Simulation summary

[rev-vdW-DF2] scission of surface-bound CHCHC into surface-bound CHC and CH on Ru(0001) (remark: not checked against measurements): energy change of the surface reaction, each species adsorbed on its own = -0.29 eV
[RPBE//rev-vdW-DF2] the reaction MoHI3* → MoI3* + H* on Mo(110) (remark: this method puts whole depositions too far uphill; a bond is so stretched that an adsorbate may be little more than its pieces): energy change of the surface reaction, each species adsorbed on its own = -0.13 eV